First-principles data

compound, theory, "core-level Si 2p3/2 binding energy (interior line, about 6 Å deep, from the vacuum level, calibrated to one measured line) [eV]"
"Si(100)-2×1 surface saturated with H–Si–Si–OH dimers, all oriented the same way within a row", HSE06 ΔSCF on r²SCAN+rVV10 geometries, 103.68